crystal, space group, case, functional, result
Ta5Cr, "P4/mmm, no. 123", -, r2SCAN+rVV10, density of states N(E) averaged over approximately E_F ± 0.2 eV 1.185 states/eV per atom
Nb5Pd, "Cmmm, no. 65", -2% biaxial strain parallel to (010), DFT-LDA, density of states N(E) averaged over approximately E_F ± 0.2 eV 0.905 states/eV per atom
Ti2Ag, "I4/mmm, no. 139", -, rVV10, density of states N(E) averaged over approximately E_F ± 0.2 eV 0.787 states/eV per atom; average electron speed at the Fermi level 3.096 10⁵ m/s
ZrNiSi2, "P4/nmm, no. 129", -, GGA-PBEsol, density of states N(E) averaged over approximately E_F ± 0.2 eV 0.619 states/eV per atom; G_H 91.43 GPa; isotropic Young's modulus in the Voigt–Reuss–Hill (VRH) scheme 226.5 GPa; C11 251.1 GPa; C12 92.57 GPa; C13 105.8 GPa
BaSrCuGa, R3m, -, DFT-LDA, density of states N(E) averaged over approximately E_F ± 0.2 eV 0.856 states/eV per atom; average electron speed at the Fermi level 2.693 10⁵ m/s
Ti3O, R-3c, -, WC, density of states N(E) averaged over approximately E_F ± 0.2 eV 0.577 states/eV per atom
Ga5N2Sb3, Imm2, -, rev-vdW-DF2, density of states N(E) averaged over approximately E_F ± 0.2 eV 0.235 states/eV per atom
CrB-type YGe, Cmcm, -0.8% biaxial strain in the (001) plane, DFT-LDA, density of states N(E) averaged over approximately E_F ± 0.2 eV 0.499 states/eV per atom; average electron speed at the Fermi level 4.551 10⁵ m/s; strain energy 1.963 meV atom⁻¹; average in-plane stress (σ_xx + σ_yy)/2 (tensile > 0) -1.626 GPa